Computed values

formula	symmetry	method	result
HfOs2Ge	Fm-3m, cubic	r2SCAN	formation enthalpy -0.31 eV per atom
ThGe2O6	P6_3/mcm, hexagonal	r2SCAN	cell volume per atom 11.9 Å³ per atom